Calculated properties

compound  symmetry  system  theory  surface energy per unit area [J/m2]
C54 TiGe2  Fddd  (100) surface, 3.7 Å film  PBEsol  1.65